Calculated properties

crystal  space group  method  mean atomic volume [Å3/atom]
monoclinic ScGaTe2Se  P21/m, no. 11  r2SCAN+rVV10  29
V2RuAg  I-4m2  DFT (r2SCAN)  14
monoclinic YNbF6  C2/m, no. 12  DFT (r2SCAN)  15
NbVF6  P2/c  r2SCAN+U  15
triclinic Cs8MnGa7O16(OH)4  P1, no. 1  r2SCAN+rVV10  17
orthorhombic La2CoTiS5  Pmc21, no. 26  r2SCAN+rVV10  20
monoclinic CaAgTe2  C2/m, no. 12  DFT (r2SCAN)  32
HgCrO4  Cmcm  DFT (r2SCAN)  15
rhombohedral W2O3  R-3c, no. 167  DFT (r2SCAN)  11
orthorhombic Mn2Ga6P  Pmm2, no. 25  DFT (r2SCAN)  17
MgHfZn2  R3m  DFT (r2SCAN)  18
trigonal MgCu2As2  P-3m1, no. 164  r2SCAN+rVV10  17
orthorhombic SrV3Sb4  Fmmm, no. 69  DFT-PBEsol  21
rhombohedral Mn2Fe3Co7Ga2  R-3m, no. 166  DFT (r2SCAN)  11
Mn2Sn2O5  Pc  r2SCAN+U+rVV10  13
ScAgC  C2/m  DFT (r2SCAN)  16